r2SCAN predicts that trigonal CaIr<sub>2</sub>O<sub>6</sub> (P-31m, no. 162) has a cell length a of 5.232 Å, a c of 4.884 Å, a density of 7.465 g/cc, an average nearest-neighbor distance ⟨d<sub>NN</sub>⟩ of 2.008 Å and a minimum distance between any two atoms of 1.963 Å.
r2SCAN gives a neutral Ta vacancy (V<sub>Ta</sub>) in cubic Ta<sub>6</sub>GaSb (Pm-3, no. 200) (32-atom cell, from the pure elements) a defect formation enthalpy ΔH<sub>f</sub> of 2.09 eV.
AM05 predicts that Al replacing Fe (Al<sub>Fe</sub>) in L12 FePd<sub>3</sub> (25% Al) has a density of states N(E) averaged over approximately E<sub>F</sub> ± 0.4 eV of 0.864 states/eV per atom, a degree of spin polarisation around E<sub>F</sub> of -29.82 %, a net spin magnetisation per cell of 12.67 μ_B and a largest local spin magnetic moment μ<sub>spin</sub> of 3.292 μ_B.
PBEsol predicts that orthorhombic Zr<sub>4</sub>C<sub>2</sub>N (Cmmm, no. 65) has a mean atomic volume of 14.2 Å^3/atom.